Computed values

- W₃MoSSe₇ (space group #6), neutral vacancy on the selenium sublattice (site 4 of 7), vs. pure elements, 24 atoms/cell: r²SCAN (remark: doubtful: it includes the strain energy of another functional's geometry) defect formation energy 3.16 eV
- Y₃Sc₃In₂N₈ (space group #6), substitutional lead impurity at the indium site (site 1 of 2), 1 of 4 replaced: GGA-PBEsol substitution energy 2.02 eV
- Zr₃TiS₈, substitutional arsenic impurity at the sulfur site (next to 1 Ti and 2 Zr) in a sheet, 1 of 24 replaced: rev-vdW-DF2 work function 6.38 eV
- InGa₃Te₃S (space group #156), neutral tellurium self-interstitial, 32 atoms per supercell: r²SCAN+D3(BJ) largest shift of a host atom 1.635 Å
- MgYAuCu (space group #216): r²SCAN+D3(BJ) volume 19.0 Å³/atom
- Yb₂MnSe₄ (space group #141): HSE (remark: 4f moments left out) largest spin moment on one atom 4.419 μB
- TlHF₂ (space group #12): r²SCAN volume 19.3 Å³/atom
- InNiO₃ (space group #62): r²SCAN volume 10.1 Å³/atom
- VMo₄ (space group #12), (001) facet, 8.0 Å thick film: HSE03 density of states within about 0.2 eV of the Fermi level 0.610 states/eV per atom
- Ga3Al2N3As2 (space group R3m): PET-OMat-S (machine-learned potential) elastic constant C44 50.55 GPa, Poisson's ratio (Hill average) 0.282, Vickers hardness (empirical estimate) 7.551 GPa
- CoCu₂Al₄, thin (100)-oriented layer, about 12 Å thick, orientation given in the ordered crystal's axes, with magnesium in place of the outermost aluminum: HSEsol density of states within about 0.2 eV of the Fermi level 0.359 states/eV per atom
- Ag₃Cu₇ (space group #123): EAM (force field) (remark: doubtful: it relaxed to a cell whose proportions differ from the given one's by over 8%) volume 13.4 Å³/atom
- CuZnF5 (space group C2/c): HSE (remark: not the ground state) lattice constant a 8.352 Å, lattice constant b 6.142 Å, lattice constant c 7.265 Å
- Mg3La2YAg3 (space group Amm2): WC density of states within about 0.4 eV of the Fermi level 0.946 states/eV per atom
- MgYSn₂ (space group #123): HISS density of states within about 0.4 eV of the Fermi level 0.415 states/eV per atom
- Y₂Pt₃ZnGa₄ (space group #21): HSE density of states within about 0.4 eV of the Fermi level 0.418 states/eV per atom
- NbMoS₂Se₂ (space group #8): rVV10 energy of formation -0.88 eV/atom
- Sc₂ZrCo₃ (space group #123), substitutional hafnium impurity at the scandium site, 1 of 8 replaced: HSEsol density of states within about 0.4 eV of the Fermi level 0.358 states/eV per atom, spin polarisation near the Fermi level 26.26 %, net spin moment of the cell 6.311 μB, largest spin moment on one atom 1.511 μB
- sodium bismuthide (Na₃Bi) (space group #165), substitutional silicon impurity at the bismuth site, 1 of 6 replaced: SCAN+rVV10 (remark: doubtful: it includes the strain energy of another functional's geometry) substitution energy 2.41 eV
- LaPd₄Zn₇Ga (space group #1), intermediate pair: GGA-PBEsol density of states within about 0.4 eV of the Fermi level 0.460 states/eV per atom, interaction energy of the pair (negative for attraction) 0.006 eV
- V2Pt9Ag (space group P4/mmm), Ni substituting for Pt (site 1 of 4), 1 in 18: r²SCAN+rVV10 (remark: doubtful) net spin moment of the cell 5.419 μB
- Sc3Cu2Zn (space group P4/mmm), Hg substituting for Zn, 1 in 4: GGA-PBEsol substitution energy -0.29 eV
- Ni4Cu3Al (space group I4/mmm): EAM (force field) (remark: doubtful: it relaxed to a cell whose proportions differ from the given one's by over 8%) volume 11.8 Å³/atom
- Zr₂Ti₂VC₅ (space group #166), substitutional silicon impurity at the carbon site (next to 3 Ti and 3 Zr), 1 of 20 replaced: GGA-PBEsol substitution energy 2.80 eV
- Ni3Ti-type TiPd₃, substitutional bismuth impurity at the titanium site (site 2 of 2), 1 of 12 replaced: PET-OMAD-S (machine-learned potential) substitution energy 1.77 eV
- Cu3NiAl6 (space group Amm2): rev-vdW-DF2 density of states within about 0.4 eV of the Fermi level 0.381 states/eV per atom
- ScTeSe (space group #63): HSE computed band gap 0.00 eV
- BaCa₂Br₆ (space group #162), (112̄0) facet, 3.7 Å thick film: vdW-DF2 (remark: doubtful: it includes the strain energy of another functional's geometry) surface energy 0.29 J/m2
- Hg2TeS (space group P1): PET-OMAD-S+D3(BJ) (machine-learned potential) energy of mixing from HgTe and HgS in the P3221 structure 30.47 meV/atom
- Ti3Fe2Ga (space group P4/mmm), (110) surface, 4.1 Å film: rMS-RPBEl density of states within about 0.2 eV of the Fermi level 0.863 states/eV per atom
- ScCo4Au (space group F-43m), neutral Sc-on-Au antisite, 24-atom cell: r²SCAN density of states within about 0.4 eV of the Fermi level 0.794 states/eV per atom, spin polarisation near the Fermi level -57.48 %, net spin moment of the cell 23.27 μB, largest spin moment on one atom 1.735 μB
- Ca₂LaY (space group #99): r²SCAN volume 39.1 Å³/atom